Calculated properties

monolayer ZrSSe on monolayer GaSe, S-Zr-Se from the bottom, in AbbA BaC stacking, site letters run upward, cations lowercase and anions uppercase, layers constrained to equal in-plane lattice constants / optB86b-vdW (remark: not checked against measurements; sensitive to the choice of valence shells) / interlayer spacing between the facing atomic planes: 3.135 Å
bilayer of GaSe-type GaInTe2 (Te-Ga-In-Te from the bottom) on GaSe-type GaInTe2 (Te-In-Ga-Te from the bottom) in AbbA BccB stacking, stacking sequence read from the bottom up, capital letters denote anions / r²SCAN+rVV10 (remark: not checked against measurements) / interlayer spacing between the facing atomic planes: 3.479 Å / electrostatic potential step (vacuum above minus below): -48.3 mV / interlayer shear mode of rigid layers: 12.1 cm-1 / interlayer breathing mode of rigid layers: 19.7 cm-1 / mean electrostatic potential at the upper layer's atoms minus the lower's: -49.5 mV / electron transfer from the lower layer to the upper: 1.53 ×10¹² cm⁻²
parallel bilayer of CdI$_2$-type ZnBr$_2$ on PtSe$_2$, strained to a common lattice, AbC AbC stacked, site letters run upward, cations lowercase and anions uppercase, layers constrained to equal in-plane lattice constants / optB86b-vdW (remark: not checked against measurements; sensitive to the choice of valence shells) / interlayer spacing between the facing atomic planes: 3.131 Å
a bilayer of HfSSe (Se-Hf-S from the bottom) on ZrS2 in AbC AcB stacking, sites lettered from the bottom, anions in capitals, strained to a common lattice / DFT (LDA) (remark: not checked against measurements) / interlayer spacing between the facing atomic planes: 2.903 Å / electrostatic potential step (vacuum above minus below): 165.5 mV / interlayer shear mode of rigid layers: 15.7 cm-1 / interlayer breathing mode of rigid layers: 37.8 cm-1
a bilayer of HfSSe (S-Hf-Se from the bottom) on HfS2 in AbC AbC stacking, sites lettered from the bottom, anions in capitals, strained to a common lattice / rev-vdW-DF2 (remark: not checked against measurements; sensitive to the choice of valence shells) / interlayer spacing between the facing atomic planes: 2.946 Å
bilayer of SnSSe (S-Sn-Se from the bottom) in AbC AbC stacking, stacking sequence read from the bottom up, capital letters denote anions / DFT (LDA) (remark: not checked against measurements) / interlayer spacing between the facing atomic planes: 2.734 Å / electrostatic potential step (vacuum above minus below): 439.2 mV / interlayer shear mode of rigid layers: 22.7 cm-1 / interlayer breathing mode of rigid layers: 30.9 cm-1
parallel bilayer GaSe with AbbA BccB stacking, vertical pressure P$_z$ = 1 GPa, site labels in bottom-up order, uppercase anions / optB86b-vdW (remark: not checked against measurements; sensitive to the choice of valence shells) / interlayer spacing between the facing atomic planes: 3.042 Å
bilayer of H-WSTe (S-W-Te from the bottom) on H-WSTe (Te-W-S from the bottom) in AbA BcB stacking, stacking sequence read from the bottom up, capital letters denote anions / DFT (LDA) (remark: not checked against measurements) / interlayer spacing between the facing atomic planes: 2.828 Å / electrostatic potential step (vacuum above minus below): -113.0 mV / interlayer shear mode of rigid layers: 17.2 cm-1 / interlayer breathing mode of rigid layers: 28.0 cm-1 / splitting of the top two valence bands at K: 115 meV / mean electrostatic potential at the upper layer's atoms minus the lower's: -112.2 mV